| Crystal | Symmetry | Case | Functional | Remark | Result |
|---|---|---|---|---|---|
| SnZrO$_{3}$ | R$\bar{3}$, #148 | conduction-band electrons | r2SCAN+SOC | - | maximum power factor divided by relaxation time at 300 K 32 ×10¹⁰ W/(m K² s); maximum power factor divided by relaxation time at 600 K 51 ×10¹⁰ W/(m K² s); maximum power factor divided by relaxation time at 900 K 65 ×10¹⁰ W/(m K² s) |
| Sr$_{2}$ZnO$_{6}$H$_{6}$ | P2$_{1}$/c, #14 | conduction-band electrons | HSE06+SOC | - | maximum power factor divided by relaxation time at 300 K 2.7 ×10¹⁰ W/(m K² s); maximum power factor divided by relaxation time at 600 K 7.4 ×10¹⁰ W/(m K² s); maximum power factor divided by relaxation time at 900 K 13 ×10¹⁰ W/(m K² s) |
| AlLiNa$_{2}$P$_{2}$ | Cmce, #64 | valence-band holes | r2SCAN+SOC | - | maximum power factor divided by relaxation time at 300 K 27 ×10¹⁰ W/(m K² s); maximum power factor divided by relaxation time at 600 K 49 ×10¹⁰ W/(m K² s); maximum power factor divided by relaxation time at 900 K 60 ×10¹⁰ W/(m K² s) |
| ZnMgSe$_{2}$ | P3m1, #156 | valence-band holes | r2SCAN+SOC | - | maximum power factor divided by relaxation time at 300 K 6.9 ×10¹⁰ W/(m K² s); maximum power factor divided by relaxation time at 600 K 19 ×10¹⁰ W/(m K² s); maximum power factor divided by relaxation time at 900 K 36 ×10¹⁰ W/(m K² s) |
| Sr$_{6}$SeS$_{5}$ | C2/m, #12 | conduction-band electrons | HSE06+SOC | - | maximum power factor divided by relaxation time at 300 K 10 ×10¹⁰ W/(m K² s); maximum power factor divided by relaxation time at 600 K 28 ×10¹⁰ W/(m K² s); maximum power factor divided by relaxation time at 900 K 49 ×10¹⁰ W/(m K² s) |
| BiCa$_{4}$AsO | I4mm, #107 | valence-band holes | r2SCAN+SOC | - | maximum S²σ/τ at 600 K for abs(S) ≥ 100 μV/K 10 ×10¹⁰ W/(m K² s); maximum S²σ/τ at 900 K for abs(S) ≥ 100 μV/K 20 ×10¹⁰ W/(m K² s) |
| Ca$_{3}$As$_{2}$O$_{8}$ | R$\bar{3}$m, #166 | valence-band holes | HSE06+SOC | - | maximum power factor divided by relaxation time at 300 K 19 ×10¹⁰ W/(m K² s); maximum power factor divided by relaxation time at 600 K 35 ×10¹⁰ W/(m K² s); maximum power factor divided by relaxation time at 900 K 42 ×10¹⁰ W/(m K² s) |
| Ba$_{2}$TeSe$_{5}$ | Cm, #8 | conduction-band electrons | r2SCAN+SOC | The undoped crystal's own electrons and holes change the coefficient by 10 μV/K or more up to 10¹⁸ per cm³ at 600 K and up to 10¹⁹ at 900 K, and the second set's often at heavier doping and lower temperature too. Those values hang on the gap, and on giving electrons and holes the same relaxation time. r2SCAN usually makes a gap too narrow. HSE06 gives these bands a gap of 0.99 eV | maximum power factor divided by relaxation time at 300 K 24 ×10¹⁰ W/(m K² s); maximum power factor divided by relaxation time at 600 K 66 ×10¹⁰ W/(m K² s); maximum power factor divided by relaxation time at 900 K 110 ×10¹⁰ W/(m K² s) |
| lisiguangite (PtCuBiS$_{3}$) | - | conduction-band electrons | HSE06+SOC | - | maximum power factor divided by relaxation time at 300 K 6.3 ×10¹⁰ W/(m K² s); maximum power factor divided by relaxation time at 600 K 13 ×10¹⁰ W/(m K² s); maximum power factor divided by relaxation time at 900 K 19 ×10¹⁰ W/(m K² s) |
| ZnSe | - | valence-band holes | r2SCAN+SOC | - | maximum power factor divided by relaxation time at 300 K 6.9 ×10¹⁰ W/(m K² s); maximum power factor divided by relaxation time at 600 K 27 ×10¹⁰ W/(m K² s); maximum power factor divided by relaxation time at 900 K 56 ×10¹⁰ W/(m K² s) |
| Tm2S3 | R-3c | holes | r2SCAN+SOC | - | maximum power factor divided by relaxation time at 300 K 8.7 ×10¹⁰ W/(m K² s); maximum power factor divided by relaxation time at 600 K 27 ×10¹⁰ W/(m K² s); maximum power factor divided by relaxation time at 900 K 38 ×10¹⁰ W/(m K² s) |
| Mg$_{5}$Se$_{4}$S | Immm, #71 | conduction-band electrons | r2SCAN+SOC | - | maximum power factor divided by relaxation time at 300 K 7.3 ×10¹⁰ W/(m K² s); maximum power factor divided by relaxation time at 600 K 19 ×10¹⁰ W/(m K² s); maximum power factor divided by relaxation time at 900 K 33 ×10¹⁰ W/(m K² s) |